Calculated properties

| Crystal | Case | Theory | Zero-point energy difference between the transition state and the separated reactants [eV] |
|---|---|---|---|
| bare W(110) | reaction C8H20NSi* + H2 → SiMe2(nBu)(NMe2) + H* at a full inhibitor layer of butyl(dimethylamino)dimethylsilane (bound by SiMe2(nBu)(NMe2) → SiC8H20N* + ½ H2; 2.0 per nm²), 1.48 nm² cell | r²SCAN+rVV10 | 0.11 |